Relaxed structures from a DFT study of Si on Ga's site near the interface of SiO2 on the polar faces of GaN

They can include metastable forms and reference structures, such as a clean host or a free molecule. Learned potentials proposed many of the starting structures, and made any amorphous part.

A periodic cell (Ga78H6N75O73Si34, net moment 1 μB), relaxed in r2SCAN:
266
Lattice="11.4786 0 0 -0.4415 11.4701 0 0.483 -0.349 25.1699" pbc="T T T"
N 2.297 8.858 0.433
N 8.454 7.21 0.509
N 4.588 11.125 0.603
N 9.374 4.192 0.703
N 6.244 4.889 0.745
N 3.215 5.743 0.717
N 0.112 6.491 0.717
N 5.406 8.02 0.686
N 1.884 0.472 0.845
N 1.004 3.478 0.85
N 10.704 9.572 0.828
N 7.715 10.365 0.844
N 10.308 1.196 0.908
N 7.19 1.933 0.9
N 4.104 2.732 0.967
Ga 4.066 9.358 1.212
Ga 8.008 5.441 1.27
Ga 1.874 7.073 1.266
Ga 10.247 7.743 1.256
Ga 7.195 8.557 1.32
Ga 1.024 10.099 1.316
Ga 6.752 0.121 1.388
Ga 3.713 0.891 1.351
Ga 8.971 2.439 1.438
Ga 2.757 4.005 1.438
Ga 11.117 4.748 1.362
Ga 4.992 6.209 1.368
Ga 0.558 1.712 1.5
Ga 5.874 3.195 1.527
Ga 9.448 10.897 1.496
N 10.243 7.78 3.247
N 4.084 9.324 3.213
N 3.674 0.894 3.332
N 11.141 4.729 3.32
N 8.051 5.502 3.262
N 4.979 6.259 3.309
N 1.893 7.052 3.253
N 7.186 8.542 3.275
N 1.018 10.075 3.28
N 6.746 0.125 3.35
N 0.578 1.682 3.42
N 8.946 2.442 3.391
N 5.862 3.198 3.442
N 2.761 3.984 3.373
N 9.412 10.849 3.421
Ga 0.113 6.527 3.905
Ga 8.499 7.268 3.939
Ga 5.407 8.055 3.901
Ga 2.345 8.822 3.931
Ga 10.739 9.545 3.948
Ga 1.907 0.381 3.967
Ga 10.284 1.175 4.027
Ga 7.185 1.906 4.011
Ga 4.077 2.682 4.005
Ga 0.993 3.479 3.999
Ga 9.37 4.245 3.964
Ga 6.307 5.005 3.984
Ga 3.211 5.776 3.951
Ga 7.63 10.318 3.974
Ga 4.537 11.081 3.961
N 1.892 0.378 5.919
N 7.167 1.918 5.947
N 0.995 3.462 5.93
N 9.366 4.246 5.915
N 6.293 5.012 5.939
N 3.232 5.766 5.905
N 0.12 6.523 5.878
N 8.493 7.282 5.911
N 5.422 8.05 5.867
N 2.357 8.828 5.898
N 10.749 9.555 5.901
N 7.629 10.316 5.937
N 4.542 11.078 5.93
N 10.282 1.161 5.973
N 4.073 2.687 5.955
Ga 8.935 2.451 6.54
Ga 11.145 4.73 6.534
Ga 1.899 7.04 6.507
Ga 10.264 7.793 6.539
Ga 9.415 10.814 6.547
Ga 6.748 0.131 6.572
Ga 3.649 0.882 6.564
Ga 0.594 1.669 6.571
Ga 5.85 3.219 6.558
Ga 2.75 3.991 6.557
Ga 8.051 5.507 6.594
Ga 4.983 6.293 6.566
Ga 7.165 8.542 6.562
Ga 4.122 9.296 6.568
Ga 1.019 10.078 6.583
N 1.924 7.044 8.429
N 6.757 0.138 8.52
N 3.656 0.862 8.509
N 0.61 1.658 8.525
N 8.918 2.448 8.464
N 5.835 3.255 8.503
N 2.735 4.013 8.496
N 11.141 4.71 8.475
N 10.232 7.798 8.492
N 9.425 10.785 8.495
N 8.029 5.504 8.555
N 5.024 6.416 8.571
N 7.054 8.514 8.567
N 4.239 9.202 8.568
N 1.043 10.071 8.553
Ga 10.264 1.161 9.019
Ga 0.149 6.52 9.005
Ga 7.156 1.955 9.135
Ga 4.051 2.706 9.069
Ga 9.374 4.212 9.137
Ga 1.913 0.381 9.241
Ga 0.98 3.454 9.194
Ga 3.205 5.784 9.181
Ga 8.489 7.271 9.21
Si 5.449 8.037 9.203
Ga 2.368 8.775 9.189
Ga 10.76 9.532 9.219
Ga 7.654 10.345 9.168
Ga 4.558 11.087 9.175
Ga 6.267 5.003 9.255
N 10.229 1.176 10.892
N 3.981 2.749 10.946
N 0.221 6.516 10.865
N 5.504 8.02 10.976
N 7.126 1.962 11.075
N 9.355 4.201 11.072
N 3.221 5.757 11.088
N 2.387 8.791 11.088
N 7.734 10.368 11.098
N 4.537 11.134 11.101
N 0.899 3.422 11.211
N 6.212 4.952 11.248
N 8.509 7.264 11.172
N 10.79 9.481 11.248
N 1.927 0.396 11.283
Ga 11.107 4.839 11.607
Ga 6.775 0.158 11.686
Ga 3.76 1.022 11.727
Ga 0.433 1.558 11.714
Ga 8.919 2.407 11.671
Ga 5.712 3.111 11.731
Ga 10.351 7.592 11.674
Ga 9.536 10.899 11.679
Ga 2.719 3.992 11.792
Ga 8.014 5.444 11.772
Ga 1.899 7.016 11.784
Ga 7.241 8.615 11.82
Ga 4.134 9.323 11.845
Ga 4.91 6.289 11.9
Ga 1.118 10.011 11.917
O 10.625 6.043 13.054
O 10.973 0.33 13.18
O 4.883 2.054 13.205
H 2.739 3.94 13.314
H 1.685 6.899 13.289
O 6.708 -0.058 13.446
O 8.959 1.996 13.436
O 8.175 5.311 13.561
O 7.341 8.955 13.613
O 4.802 6.452 13.725
O 1.431 9.758 13.679
Si 9.6 5.58 14.242
Si 9.834 0.919 14.252
Si 7.069 10.375 14.367
O 8.524 11.089 14.728
Si 4.965 2.421 14.81
O 6.058 3.642 14.872
Si 2.376 9.501 14.947
O 10.131 4.247 14.959
O 3.131 8.073 14.965
O 3.526 10.661 14.977
Si 3.948 6.688 15.086
O 3.512 2.895 15.339
O 2.865 5.469 15.272
O 9.627 6.834 15.27
O 10.589 1.674 15.469
O 0.984 3.513 15.65
O 5.444 1.2 15.743
O 6.099 10.237 15.673
Si 10.9 3.205 15.922
Si 2.501 4.026 15.905
O 7.394 5.824 16.037
Si 4.741 11.079 15.969
Si 6.787 4.301 16.165
O 1.524 9.597 16.309
Si 8.53 6.943 16.439
O 4.824 6.771 16.493
O 7.91 3.273 16.698
O 8.183 8.519 16.654
O 10.487 9.887 16.86
O 5.635 4.433 17.305
O 10.363 3.355 17.463
O 2.605 4.139 17.492
Si 0.483 9.606 17.511
Si 9.008 9.654 17.488
O 4.267 10.796 17.491
O 8.084 10.969 17.681
Si 5.282 5.936 17.829
O 9.134 6.478 17.867
Si 8.833 3.199 18.039
O 0.513 8.175 18.299
O 0.9 10.802 18.544
O 6.611 6.434 18.67
O 8.596 1.818 18.826
Si 2.751 4.881 18.899
O 4.064 5.84 18.882
Si 4.884 -0.174 19.019
Si 8.008 0.324 18.996
O 9.367 9.202 19.011
O 8.363 4.363 19.076
Si 8.143 5.972 19.052
O 6.419 0.304 19.166
O 1.463 5.813 19.207
O 3.977 1.153 19.264
Si 0.988 7.311 19.589
O 2.923 3.665 19.933
O 4.035 10.052 20.005
Si 1.193 -0.126 20.07
O 2.26 8.066 20.239
O 1.637 1.419 20.281
Si 3.125 2.105 20.272
O 8.149 11.086 20.341
Si 9.43 10.107 20.363
O 8.599 6.619 20.453
O 10.697 11.099 20.504
O 11.23 7.142 20.648
Si 2.874 9.39 20.939
O 1.697 10.492 21.064
Si 9.767 7.366 21.293
O 9.469 8.95 21.479
O 3.962 2.193 21.653
O 5.343 0.036 22.33
O 3.247 8.935 22.464
Si 4.829 1.478 22.794
O 9.661 6.753 22.818
O 5.731 8.961 23.408
O 4.916 4.467 23.509
O 11.061 4.589 23.544
O 1.121 7.65 23.504
O 6.047 2.236 23.564
O 9.773 2.228 23.621
O 8.363 4.417 23.633
O 2.323 5.043 23.56
O 1.115 1.192 23.729
O 6.972 6.562 23.651
O 7.787 -0.246 23.801
O 4.275 6.91 23.798
O 8.319 8.634 23.834
Si 2.289 8.705 23.771
Ga 5.599 10.703 23.775
O 9.912 10.65 23.825
O 3.693 1.043 23.942
Ga 0.759 5.902 23.923
Si 8.528 7.047 23.936
O 1.639 10.202 23.872
Si 9.789 3.768 24.047
Ga 6.602 4.001 23.962
Ga 10.852 0.892 24.101
Si 3.773 5.383 24.089
Si 5.734 7.559 24.084
Si 8.444 10.17 24.241
Si 2.309 0.283 24.252
H 7.644 1.552 25.044
H 1.498 3.076 24.996
H 11.13 9.343 24.981
H 4.665 2.406 25.121

A periodic cell (Ga78H6N75O73Si34, charge -1), relaxed in r2SCAN:
266
Lattice="11.4786 0 0 -0.4415 11.4701 0 0.483 -0.349 25.1699" pbc="T T T"
N 2.295 8.858 0.425
N 8.453 7.21 0.504
N 4.587 11.124 0.594
N 9.373 4.191 0.692
N 6.244 4.888 0.734
N 3.214 5.742 0.707
N 0.111 6.489 0.708
N 5.405 8.019 0.677
N 1.883 0.472 0.837
N 1.002 3.478 0.84
N 10.703 9.572 0.818
N 7.714 10.365 0.834
N 10.307 1.196 0.898
N 7.19 1.933 0.89
N 4.103 2.73 0.957
Ga 4.064 9.357 1.21
Ga 8.007 5.441 1.268
Ga 1.873 7.071 1.263
Ga 10.247 7.744 1.254
Ga 7.194 8.557 1.319
Ga 1.023 10.099 1.315
Ga 6.75 0.121 1.386
Ga 3.712 0.891 1.351
Ga 8.97 2.439 1.435
Ga 2.756 4.004 1.433
Ga 11.115 4.748 1.36
Ga 4.991 6.208 1.363
Ga 0.557 1.712 1.497
Ga 5.872 3.194 1.521
Ga 9.448 10.897 1.492
N 1.892 7.052 3.242
N 10.243 7.78 3.238
N 4.083 9.323 3.202
N 6.745 0.125 3.341
N 3.673 0.893 3.324
N 11.139 4.728 3.312
N 8.051 5.501 3.252
N 4.979 6.258 3.299
N 7.186 8.542 3.266
N 1.017 10.074 3.272
N 0.576 1.683 3.411
N 8.945 2.442 3.382
N 5.861 3.198 3.43
N 2.759 3.982 3.362
N 9.412 10.85 3.41
Ga 3.21 5.775 3.948
Ga 0.112 6.527 3.906
Ga 8.499 7.266 3.938
Ga 5.406 8.054 3.901
Ga 2.345 8.821 3.932
Ga 10.738 9.544 3.947
Ga 1.905 0.381 3.966
Ga 10.283 1.174 4.026
Ga 7.183 1.906 4.01
Ga 4.077 2.681 4.004
Ga 0.993 3.478 3.999
Ga 9.369 4.245 3.965
Ga 6.307 5.003 3.983
Ga 7.63 10.318 3.972
Ga 4.536 11.079 3.962
N 1.89 0.379 5.909
N 7.166 1.919 5.939
N 4.073 2.686 5.946
N 0.993 3.462 5.924
N 9.365 4.246 5.909
N 6.294 5.009 5.929
N 3.229 5.763 5.892
N 0.12 6.523 5.871
N 8.495 7.279 5.9
N 5.423 8.047 5.855
N 2.359 8.827 5.889
N 10.749 9.554 5.892
N 7.63 10.317 5.923
N 4.54 11.075 5.92
N 10.281 1.161 5.965
Ga 8.934 2.45 6.543
Ga 11.144 4.731 6.538
Ga 1.901 7.04 6.51
Ga 10.264 7.792 6.543
Ga 9.415 10.814 6.548
Ga 6.746 0.13 6.572
Ga 3.648 0.881 6.566
Ga 0.593 1.668 6.574
Ga 5.849 3.219 6.563
Ga 2.749 3.99 6.559
Ga 8.049 5.507 6.599
Ga 4.981 6.29 6.564
Ga 7.166 8.542 6.559
Ga 4.125 9.292 6.579
Ga 1.021 10.076 6.584
N 1.925 7.044 8.423
N 6.757 0.137 8.506
N 3.653 0.861 8.5
N 0.605 1.659 8.521
N 8.916 2.449 8.461
N 5.833 3.254 8.501
N 2.733 4.011 8.491
N 11.139 4.712 8.473
N 5.02 6.404 8.547
N 10.234 7.797 8.488
N 7.064 8.514 8.543
N 1.045 10.071 8.54
N 9.427 10.785 8.488
N 8.027 5.504 8.553
N 4.248 9.192 8.56
Ga 10.26 1.161 9.023
Ga 0.154 6.524 9.011
Ga 7.152 1.95 9.14
Ga 4.05 2.702 9.073
Ga 9.371 4.213 9.142
Ga 1.911 0.377 9.239
Ga 0.979 3.455 9.197
Ga 3.207 5.786 9.181
Ga 8.486 7.275 9.219
Si 5.464 8.02 9.207
Ga 2.378 8.777 9.213
Ga 10.767 9.534 9.222
Ga 7.651 10.342 9.16
Ga 4.556 11.076 9.193
Ga 6.262 5.007 9.267
N 10.222 1.174 10.894
N 3.973 2.759 10.948
N 0.219 6.51 10.868
N 5.577 7.942 10.933
N 7.132 1.967 11.072
N 9.354 4.203 11.073
N 3.224 5.761 11.085
N 2.371 8.792 11.085
N 7.724 10.369 11.083
N 4.537 11.161 11.086
N 0.896 3.421 11.208
N 8.523 7.265 11.178
N 10.784 9.489 11.243
N 1.917 0.396 11.275
N 6.211 4.945 11.256
Ga 11.107 4.839 11.609
Ga 6.752 0.152 11.67
Ga 3.758 1.015 11.698
Ga 0.429 1.554 11.708
Ga 8.914 2.409 11.676
Ga 5.712 3.11 11.729
Ga 10.357 7.601 11.666
Ga 9.521 10.893 11.677
Ga 2.719 4.004 11.792
Ga 8.011 5.449 11.772
Ga 1.91 7.038 11.778
Ga 7.216 8.615 11.808
Ga 4.914 6.323 11.895
Ga 1.132 10 11.91
Ga 4.138 9.337 12.143
O 10.643 6.023 13.07
O 10.964 0.328 13.184
O 4.89 2.072 13.209
H 2.712 3.95 13.316
H 1.695 6.871 13.281
O 6.779 0.017 13.443
O 8.995 2.037 13.451
O 8.183 5.307 13.565
O 7.4 8.997 13.596
O 4.793 6.414 13.74
O 1.398 9.75 13.693
Si 9.606 5.58 14.247
Si 9.841 0.932 14.26
Si 7.086 10.405 14.352
Si 4.971 2.422 14.808
O 8.528 11.12 14.775
O 6.068 3.639 14.893
Si 2.363 9.493 14.945
O 10.123 4.265 15.011
O 3.115 8.063 15.021
O 3.483 10.679 15.03
Si 3.945 6.685 15.092
O 3.518 2.896 15.343
O 2.858 5.471 15.304
O 9.621 6.845 15.268
O 10.603 1.679 15.482
O 6.089 10.24 15.639
O 5.441 1.2 15.748
O 0.986 3.518 15.675
Si 10.903 3.207 15.942
Si 2.507 4.021 15.914
Si 4.739 11.079 15.968
O 7.399 5.815 16.055
Si 6.795 4.292 16.182
O 1.493 9.583 16.307
Si 8.53 6.943 16.441
O 4.832 6.759 16.503
O 7.917 3.264 16.723
O 8.168 8.515 16.668
O 10.464 9.901 16.885
O 5.65 4.424 17.331
O 10.373 3.342 17.491
O 2.627 4.114 17.506
Si 0.468 9.611 17.511
Si 8.983 9.656 17.498
O 4.311 10.793 17.506
O 8.05 10.965 17.708
Si 5.289 5.93 17.837
O 9.138 6.479 17.872
Si 8.842 3.194 18.059
O 0.493 8.188 18.319
O 0.9 10.809 18.539
O 6.615 6.432 18.685
O 8.603 1.816 18.857
Si 2.756 4.877 18.9
O 4.071 5.832 18.896
Si 4.887 -0.164 19.028
Si 8 0.328 19.026
O 9.34 9.196 19.023
O 8.374 4.365 19.093
Si 8.149 5.973 19.056
O 6.413 0.33 19.218
O 1.467 5.817 19.188
O 3.965 1.157 19.258
Si 0.989 7.31 19.587
O 2.907 3.67 19.951
O 4.029 10.061 20.013
Si 1.188 -0.128 20.065
O 2.266 8.06 20.237
O 1.635 1.415 20.29
Si 3.119 2.107 20.272
Si 9.426 10.103 20.369
O 8.144 11.081 20.367
O 8.606 6.622 20.459
O 10.69 11.103 20.491
O 11.242 7.124 20.657
Si 2.869 9.389 20.938
O 1.682 10.481 21.06
Si 9.779 7.361 21.297
O 9.495 8.948 21.484
O 3.966 2.19 21.647
O 5.344 0.031 22.328
O 3.244 8.937 22.463
Si 4.83 1.474 22.79
O 9.667 6.751 22.823
O 5.733 8.959 23.397
O 4.916 4.466 23.499
O 11.062 4.586 23.532
O 2.324 5.046 23.548
O 1.12 7.649 23.496
O 6.048 2.235 23.555
O 9.776 2.228 23.607
O 8.361 4.411 23.618
O 6.975 6.562 23.644
O 1.115 1.192 23.72
O 7.786 -0.248 23.789
O 4.278 6.908 23.788
O 8.32 8.636 23.823
Si 2.285 8.705 23.77
Ga 5.597 10.699 23.776
O 9.909 10.653 23.814
O 3.692 1.04 23.933
Ga 0.757 5.9 23.919
Si 8.53 7.05 23.935
O 1.634 10.203 23.864
Si 9.789 3.767 24.038
Ga 6.602 4 23.958
Ga 10.852 0.893 24.097
Si 3.773 5.382 24.081
Si 5.736 7.558 24.078
Si 2.307 0.282 24.248
Si 8.443 10.171 24.235
H 7.644 1.55 25.034
H 1.494 3.076 24.987
H 11.131 9.342 24.972
H 4.662 2.403 25.112

A periodic cell (Ga78H6N75O73Si34, charge +1), relaxed in r2SCAN:
266
Lattice="11.4786 0 0 -0.4415 11.4701 0 0.483 -0.349 25.1699" pbc="T T T"
N 2.297 8.859 0.445
N 8.454 7.21 0.518
N 4.588 11.126 0.612
N 9.375 4.192 0.715
N 3.216 5.744 0.729
N 0.113 6.492 0.728
N 5.405 8.02 0.697
N 6.243 4.89 0.757
N 10.704 9.572 0.839
N 1.884 0.472 0.856
N 10.308 1.196 0.918
N 7.19 1.935 0.911
N 1.004 3.478 0.86
N 7.715 10.364 0.856
N 4.104 2.733 0.978
Ga 4.066 9.359 1.215
Ga 8.007 5.442 1.272
Ga 1.875 7.074 1.269
Ga 10.246 7.744 1.258
Ga 7.195 8.557 1.324
Ga 1.024 10.099 1.319
Ga 6.751 0.121 1.39
Ga 3.713 0.892 1.353
Ga 8.972 2.44 1.442
Ga 2.757 4.007 1.443
Ga 11.117 4.75 1.366
Ga 4.991 6.211 1.374
Ga 0.558 1.712 1.504
Ga 5.874 3.197 1.533
Ga 9.448 10.898 1.501
N 4.084 9.326 3.227
N 3.674 0.896 3.344
N 11.141 4.73 3.33
N 8.051 5.503 3.272
N 4.979 6.262 3.322
N 1.893 7.054 3.265
N 10.243 7.782 3.257
N 7.185 8.543 3.286
N 1.017 10.076 3.291
N 6.746 0.126 3.361
N 0.578 1.684 3.43
N 8.946 2.443 3.401
N 2.761 3.986 3.383
N 9.411 10.85 3.432
N 5.862 3.2 3.453
Ga 0.112 6.528 3.905
Ga 8.499 7.268 3.941
Ga 5.407 8.057 3.903
Ga 2.344 8.823 3.933
Ga 10.739 9.546 3.95
Ga 1.906 0.383 3.968
Ga 10.284 1.176 4.029
Ga 7.185 1.908 4.013
Ga 4.077 2.684 4.006
Ga 0.993 3.48 4.001
Ga 9.37 4.246 3.965
Ga 6.308 5.006 3.985
Ga 3.211 5.778 3.953
Ga 7.63 10.319 3.975
Ga 4.537 11.084 3.963
N 1.892 0.38 5.929
N 0.996 3.464 5.939
N 9.366 4.247 5.922
N 6.293 5.014 5.949
N 3.232 5.768 5.916
N 0.119 6.524 5.888
N 8.493 7.283 5.921
N 5.421 8.053 5.885
N 2.355 8.83 5.915
N 10.749 9.557 5.911
N 7.629 10.317 5.948
N 4.543 11.081 5.946
N 10.283 1.162 5.983
N 7.168 1.92 5.956
N 4.073 2.69 5.964
Ga 8.937 2.453 6.54
Ga 11.144 4.731 6.534
Ga 1.896 7.037 6.504
Ga 10.264 7.794 6.539
Ga 9.415 10.817 6.548
Ga 6.754 0.135 6.569
Ga 3.647 0.889 6.559
Ga 0.593 1.672 6.57
Ga 5.851 3.22 6.557
Ga 2.749 3.992 6.558
Ga 8.052 5.507 6.593
Ga 4.983 6.292 6.562
Ga 7.168 8.544 6.559
Ga 4.119 9.301 6.562
Ga 1.015 10.082 6.581
N 1.92 7.039 8.436
N 6.766 0.143 8.53
N 3.654 0.871 8.518
N 0.613 1.659 8.533
N 8.92 2.449 8.471
N 5.836 3.255 8.51
N 2.736 4.018 8.504
N 11.141 4.709 8.481
N 10.233 7.799 8.5
N 9.423 10.786 8.504
N 8.03 5.504 8.561
N 5.027 6.42 8.589
N 7.054 8.515 8.585
N 4.233 9.21 8.605
N 1.037 10.076 8.567
Ga 10.267 1.164 9.02
Ga 0.142 6.515 9.006
Ga 7.163 1.962 9.137
Ga 4.052 2.716 9.071
Ga 9.375 4.211 9.136
Ga 4.568 11.126 9.142
Ga 1.912 0.389 9.248
Ga 0.98 3.456 9.194
Ga 3.204 5.783 9.185
Ga 8.495 7.268 9.21
Si 5.457 8.033 9.187
Ga 2.334 8.766 9.161
Ga 10.751 9.533 9.222
Ga 7.659 10.347 9.177
Ga 6.273 4.999 9.252
N 10.233 1.179 10.895
N 0.223 6.519 10.869
N 3.986 2.748 10.951
N 5.484 8.047 11.005
N 7.122 1.96 11.082
N 9.354 4.201 11.075
N 3.219 5.76 11.098
N 2.372 8.787 11.106
N 7.739 10.368 11.114
N 4.541 11.145 11.118
N 0.899 3.425 11.218
N 8.503 7.264 11.175
N 1.933 0.4 11.299
N 6.213 4.954 11.251
N 10.79 9.478 11.259
Ga 4.123 9.34 11.44
Ga 11.103 4.838 11.613
Ga 6.806 0.169 11.714
Ga 0.432 1.566 11.723
Ga 8.923 2.41 11.674
Ga 5.714 3.112 11.738
Ga 10.349 7.586 11.688
Ga 9.543 10.906 11.687
Ga 3.748 1.044 11.769
Ga 2.716 3.985 11.797
Ga 8.017 5.441 11.778
Ga 1.885 6.987 11.803
Ga 7.276 8.618 11.848
Ga 4.905 6.25 11.922
Ga 1.091 10.033 11.94
O 10.613 6.052 13.05
O 10.975 0.329 13.184
O 4.878 2.034 13.209
H 2.761 3.931 13.317
H 1.674 6.92 13.309
O 6.641 -0.147 13.449
O 8.924 1.958 13.428
O 8.169 5.31 13.563
O 7.309 8.914 13.641
O 4.808 6.476 13.725
O 1.461 9.766 13.677
Si 9.595 5.576 14.247
Si 9.823 0.907 14.254
Si 7.054 10.342 14.392
O 8.511 11.067 14.7
Si 4.96 2.418 14.82
O 6.049 3.643 14.859
O 10.137 4.229 14.925
O 3.146 8.079 14.92
Si 2.384 9.505 14.96
O 3.552 10.647 14.955
Si 3.947 6.688 15.093
O 3.505 2.893 15.337
O 2.866 5.466 15.258
O 9.631 6.821 15.277
O 10.575 1.668 15.463
O 0.981 3.508 15.641
O 5.447 1.196 15.744
O 6.101 10.231 15.707
Si 10.895 3.2 15.916
Si 2.494 4.026 15.908
O 7.385 5.832 16.027
Si 4.74 11.078 15.984
Si 6.78 4.308 16.157
O 1.54 9.59 16.318
Si 8.527 6.942 16.443
O 4.812 6.78 16.497
O 8.193 8.522 16.645
O 7.903 3.281 16.685
O 10.501 9.877 16.853
O 5.621 4.439 17.288
O 10.352 3.362 17.448
O 2.597 4.151 17.49
Si 0.491 9.6 17.521
Si 9.022 9.65 17.487
O 4.233 10.8 17.49
O 8.104 10.971 17.667
Si 5.275 5.938 17.834
O 9.127 6.476 17.869
Si 8.823 3.201 18.031
O 0.522 8.168 18.301
O 0.903 10.798 18.549
O 6.606 6.432 18.666
O 8.586 1.817 18.809
Si 2.744 4.88 18.907
O 4.057 5.84 18.883
Si 4.878 -0.179 19.023
Si 8.011 0.318 18.981
O 9.378 9.2 19.009
O 6.42 0.282 19.135
O 8.352 4.361 19.07
Si 8.137 5.971 19.056
O 1.457 5.808 19.217
O 3.986 1.153 19.279
Si 0.986 7.308 19.599
O 2.925 3.66 19.93
O 4.034 10.046 20.008
Si 1.194 -0.129 20.077
O 2.259 8.061 20.249
O 1.639 1.416 20.285
Si 3.125 2.103 20.282
O 8.149 11.085 20.329
Si 9.428 10.106 20.363
O 8.594 6.615 20.456
O 10.697 11.095 20.507
O 11.224 7.147 20.652
Si 2.874 9.387 20.945
O 1.697 10.49 21.07
Si 9.76 7.367 21.296
O 9.455 8.95 21.48
O 3.953 2.198 21.668
O 5.346 0.042 22.331
O 3.248 8.937 22.472
Si 4.827 1.481 22.803
O 9.657 6.753 22.822
O 5.729 8.963 23.419
O 4.917 4.47 23.519
O 1.121 7.649 23.514
O 6.044 2.237 23.579
O 9.768 2.227 23.636
O 8.363 4.423 23.649
O 11.061 4.589 23.556
O 2.322 5.04 23.573
O 1.116 1.194 23.742
O 6.969 6.561 23.661
O 7.788 -0.244 23.816
O 4.271 6.913 23.811
O 8.316 8.633 23.846
Si 2.289 8.704 23.777
O 9.913 10.648 23.838
Ga 5.6 10.706 23.775
Ga 0.759 5.902 23.928
Si 8.526 7.045 23.941
O 1.637 10.201 23.884
O 3.698 1.036 23.954
Ga 6.602 4.002 23.968
Ga 10.852 0.892 24.106
Si 9.789 3.768 24.056
Si 3.772 5.384 24.097
Si 5.732 7.56 24.091
Si 8.444 10.169 24.25
Si 2.31 0.282 24.26
H 1.498 3.077 25.005
H 11.13 9.345 24.991
H 7.644 1.554 25.054
H 4.668 2.408 25.132
